Computed values

When Co2NiPd [P21/m] is calculated with PBEsol+DMFT, the largest screened d-shell local moment in the paramagnetic phase is 1.226 Bohr magnetons, the max. d-shell μ_inst is 1.761 Bohr magnetons and the m*/m_band is 3.040.

When CrNi3 [Pmmn] is calculated with PBEsol+DMFT, the largest screened d-shell local moment in the paramagnetic phase is 1.196 Bohr magnetons, the max. d-shell μ_inst is 2.402 Bohr magnetons and the m*/m_band is 1.951.

We ran PBEsol+DMFT on cobalt monoboride [#62] (+4.5% shear strain between [100] and [010]) and found that its largest screened d-shell local moment in the paramagnetic phase is 0.006 Bohr magnetons, its max. d-shell μ_inst is 1.404 Bohr magnetons and its m*/m_band is 1.287.

When Co4CuSe8 [F-43m] (-1% biaxial strain in the (111) plane) is calculated with PBEsol+DMFT, the largest screened d-shell local moment in the paramagnetic phase is 0.098 Bohr magnetons, the max. d-shell μ_inst is 1.357 Bohr magnetons and the m*/m_band is 1.157.

We ran PBEsol+DMFT on Hf2CoAl3 [#194] and found that its largest screened d-shell local moment in the paramagnetic phase is 0.450 Bohr magnetons, its max. d-shell μ_inst is 1.474 Bohr magnetons and its m*/m_band is 1.245.

When Ti5Mo3 [P4/mmm] (-0.75% uniaxial strain along [001]) is calculated with PBEsol+DMFT, the largest screened d-shell local moment in the paramagnetic phase is 0.190 Bohr magnetons, the max. d-shell μ_inst is 1.764 Bohr magnetons and the m*/m_band is 1.170.

When CrMo3C2N2 [#187] is calculated with PBEsol+DMFT, the largest screened d-shell local moment in the paramagnetic phase is 0.440 Bohr magnetons, the max. d-shell μ_inst is 1.963 Bohr magnetons and the m*/m_band is 1.299.

We ran PBEsol+DMFT on MnZnF4 [P1] (remark: not the ground state) and found that its largest screened d-shell local moment in the paramagnetic phase is 4.922 Bohr magnetons and its max. d-shell μ_inst is 4.930 Bohr magnetons.

We ran PBEsol+DMFT on Sr3MnN3 [#176] (+1% biaxial strain in the (0001) plane) and found that its largest screened d-shell local moment in the paramagnetic phase is 1.726 Bohr magnetons, its max. d-shell μ_inst is 2.304 Bohr magnetons and its m*/m_band is 3.028.

When Re3Pt12Co [#123] is calculated with PBEsol+DMFT, the largest screened d-shell local moment in the paramagnetic phase is 1.794 Bohr magnetons and the max. d-shell μ_inst is 1.927 Bohr magnetons.

When Ti2ZrCo3 [P4/mmm] is calculated with PBEsol+DMFT, the largest screened d-shell local moment in the paramagnetic phase is 0.249 Bohr magnetons, the max. d-shell μ_inst is 1.614 Bohr magnetons and the m*/m_band is 1.376.

We ran PBEsol+DMFT on TiCr2S6 [C2/m] (+0.75% uniaxial strain along [010]) and found that its largest screened d-shell local moment in the paramagnetic phase is 2.537 Bohr magnetons and its max. d-shell μ_inst is 2.937 Bohr magnetons.